r2SCAN run on ScFe2Si2 [I4/mmm, no. 139] finished: average Bader charge of Sc = 1.58 e, average Bader charge of Fe = 0.02 e, average Bader charge of Si = -0.82 e